Simulation summary

formula, functional, shortest Ru-C distance to the leaving ligand in the reactant [Å], longest Ru-C distance to the leaving ligand in the reactant [Å], total Wiberg-Mayer bond order to the leaving ligand, Bader charge on the leaving ligand in the reactant [e], electronic dissociation energy to unrelaxed fragments [kJ/mol]
gas-phase reaction RuCpMe(CO)2 → RuMe(CO)2 + Cp, PBE0-D3(BJ), 2.262, 2.269, 1.11, -0.21, 504